DFT results

We ran r2SCAN+rVV10 on Nb3Rh2Bi2 (P4/mmm) and found that its volumetric mass density is 10.09 g cm⁻³, its atomization energy per atom is 5.40 eV per atom and its DOS at EF is 0.632 per eV per atom.
We ran r²SCAN on InHf2SbO8 (Pc) and found that its volumetric mass density is 8.21 g cm⁻³ and its atomization energy per atom is 6.09 eV per atom.
We ran r²SCAN on Ni3Al2Ge (Cmcm) and found that its volumetric mass density is 7.09 g cm⁻³, its energy relative to competing phases is 72 meV atom⁻¹, its atomization energy per atom is 4.64 eV per atom and its DOS at EF is 0.31 per eV per atom.
We ran r²SCAN on CuMoSe2F (P-6m2) and found that its volumetric mass density is 6.56 g cm⁻³, its atomization energy per atom is 3.96 eV per atom and its DOS at EF is 0.211 per eV per atom.
We ran PBE on CsPt (Cmcm) and found that its volumetric mass density is 7.17 g cm⁻³, its energy relative to competing phases is -35 meV atom⁻¹, its atomization energy per atom is 3.19 eV per atom and its DOS at EF is 0.65 per eV per atom.
We ran r²SCAN on ZrSi2 (Cmcm) and found that its volumetric mass density is 4.87 g cm⁻³, its energy relative to competing phases is -4 meV atom⁻¹, its atomization energy per atom is 5.67 eV per atom and its DOS at EF is 0.21 per eV per atom. As measured, it has a density of 4880 kg/m³, or 4.88 g/cm³ (orthorhombic).
When BaSr2S3 (I4/mmm) is calculated with r²SCAN, the volumetric mass density is 3.83 g cm⁻³, the energy relative to competing phases is 27 meV atom⁻¹ and the atomization energy per atom is 4.84 eV per atom.
We ran r²SCAN on CsCl-type CsH (Pm-3m) and found that its volumetric mass density is 4.01 g cm⁻³, its energy relative to competing phases is 15 meV atom⁻¹ and its atomization energy per atom is 1.75 eV per atom. When CsH (Fm-3m) is measured, the cohesive energy is 82 kcal/mol (atomization energy per formula unit). When CsH (cubic, Fm-3m) is measured, the density is 3.42 g/cm³ (298 K).
When Hf5Sn3H8 (P4/mmm) is calculated with r²SCAN, the volumetric mass density is 10.10 g cm⁻³, the energy relative to competing phases is 30 meV atom⁻¹, the atomization energy per atom is 4.19 eV per atom and the DOS at EF is 0.18 per eV per atom.
When ZrSiS4 (P-1) is calculated with r2SCAN+rVV10, the volumetric mass density is 3.06 g cm⁻³, the energy relative to competing phases is 20 meV atom⁻¹ and the atomization energy per atom is 5.11 eV per atom.
We ran r²SCAN on Bi2MoO6 (Aea2) and found that its volumetric mass density is 7.99 g cm⁻³, its energy relative to competing phases is -22 meV atom⁻¹ and its atomization energy per atom is 4.77 eV per atom. Experiment gives Bi2MoO6 (γ, koechlinite, Pca21) a density of 8.26 g/cm³ (pycnometry).
We ran r2SCAN+rVV10 on SrAlH4I (P4/n) and found that its volumetric mass density is 2.87 g cm⁻³, its energy relative to competing phases is 59 meV atom⁻¹ and its atomization energy per atom is 2.95 eV per atom.
We ran r²SCAN on ScGeSbO6 (P321) and found that its volumetric mass density is 5.68 g cm⁻³, its energy relative to competing phases is -12 meV atom⁻¹ and its atomization energy per atom is 5.38 eV per atom.
We ran optB86b-vdW on InSnF3 (R-3) and found that its volumetric mass density is 4.88 g cm⁻³ and its energy relative to competing phases is 32 meV atom⁻¹.
When AlOBr (Pca21) is calculated with r2SCAN+rVV10, the volumetric mass density is 3.42 g cm⁻³, the energy relative to competing phases is 29 meV atom⁻¹ and the atomization energy per atom is 5.09 eV per atom.
We ran r²SCAN on Na2SnF6 (P-31m) and found that its volumetric mass density is 3.82 g cm⁻³, its energy relative to competing phases is 6 meV atom⁻¹ and its atomization energy per atom is 4.12 eV per atom. In the lab, Na2SnF6 (tetragonal) shows a density of 3.64 g/cm³.